## C40 NbSi2 in P6_422
GGA-PBE results
N(E) within ~0.2 eV of E_F: 0.379 states/eV per atom

## SnZnO2 in P4mm
PBE+D3(BJ) results
remark: doubtful
electron effective mass: 0.32 mₑ

## TiCo2Al in P4/mmm, under uniaxial strain of -1.6% in the [001] direction
DFT-LDA results
wavenumber of the lowest-lying optical phonon at the Brillouin zone centre (negative if imaginary): 203.2 1/cm

## rock-salt SnP in Fm-3m
GGA-PBEsol results
calculated density: 5.929 g cm⁻³
mean distance to the closest neighbouring atom: 2.757 Å
unit cell dimension a: 5.514 Å
P-site bond length averaged over the 6 nearest neighbours: 2.757 Å
experiment: density 5.86 g/cm³ (NaCl type, high-pressure phase quenched to ambient, powder X-ray diffraction), a = 5.536 Å (NaCl type)